At the r2SCAN level, Cl_i at the NiSi2(111)/Si(111) interface, type A (areal density 0.49 × 10¹⁴ cm⁻²) (remark: another sort of site lies lower; an idealized interface; this method failed its lab check) shows an n-SBH shift relative to the undoped interface of 0.01 eV.
According to HSE06, Mg impurity on the Ga site at the Au(001)/GaAs(001) interface (areal density 1.56 × 10¹⁴ cm⁻²) (remark: a coarse k-mesh; an idealized interface; the same calculation in r2SCAN failed its lab check on Si and Ge) has an n-SBH shift relative to the undoped interface of 0.17 eV.
According to HSE06, O interstitial at the TiSi(001)/Si(111) interface (areal density 1.95 × 10¹⁴ cm⁻²) (remark: this method puts another site lower; an idealized interface; the same calculation in r2SCAN failed its lab check) has an n-SBH shift relative to the undoped interface of -0.06 eV.
At the r2SCAN level, interfacial boron impurity on germanium lattice sites, NiGe(212) on Ge(001) (areal density 0.78 × 10¹⁴ cm⁻²) (remark: the Fermi level reaches a band edge; an idealized interface; this method failed its lab check) shows an n-SBH shift relative to the undoped interface of 0.03 eV.
According to HSE06, Bi in place of Ge at the interface of NiGe(010) on Ge(001) (1.55×10¹⁴ per cm²) (remark: a coarse k-mesh; an idealized interface; the same calculation in r2SCAN failed its lab check) has an n-SBH shift relative to the undoped interface of -0.14 eV.
According to r2SCAN, Sn impurity on the Ga site at the Pt(001)/GaAs(001) interface (areal density 1.56 × 10¹⁴ cm⁻²) (remark: a lone dopant may differ; an idealized interface; this method failed its lab check on Si and Ge) has an n-SBH shift relative to the undoped interface of 0.13 eV.
At the HSE06 level, PtSi(110)//Si0.5Ge0.5(111) interface, B on Ge/Si site (areal density 1.25 × 10¹⁴ cm⁻²) (remark: the Fermi level reaches a band edge; an idealized interface; the same calculation in r2SCAN failed its lab check) shows an n-SBH shift relative to the undoped interface of 0.01 eV.
According to HSE06, Cl interstitial at the ZrSi2(010)/Si(001) interface (areal density 1.69 × 10¹⁴ cm⁻²) (remark: another sort of site lies lower; a lone dopant may differ; an idealized interface; the same calculation in r2SCAN failed its lab check) has an n-SBH shift relative to the undoped interface of 0.13 eV.